First-principles data

crystal & system & method & remark & result \\
\hline
single gas-phase pair of neutral Ta and Os atoms & lowest electronic state found, classical scattering, repulsive part of the potential, Os projectile on a stationary Ta target, lab-frame energy & scalar-relativistic r2SCAN & not checked against measurements & nuclear contribution to the stopping cross section at 205 eV 508 eV Å²; nuclear contribution to the stopping cross section at 615 eV 1060 eV Å²; nuclear contribution to the stopping cross section at 2051 eV 2180 eV Å²; nuclear contribution to the stopping cross section at 6154 eV 3900 eV Å² \\
surface-fluorinated (-111)-oriented monoclinic HfO2 (fluorine areal density 18.3 nm⁻²) & surface F atom (bonded to 2 Hf; 1.1 Å below the adsorbate-free surface's top heavy atom; one of 2 alike) beside intact adsorbed SiMe3Cl, coverage = 0.76/nm2 & r2SCAN ΔSCF on r2SCAN+rVV10 geometries & its lab check passed, but had no case like this; the surface is metastable, as it has a lower form; a bond of the surface opens & F 1s core-level binding energy (CLBE, from the surface's pre-adsorption vacuum level, aligned to one measured peak) 692.89 eV \\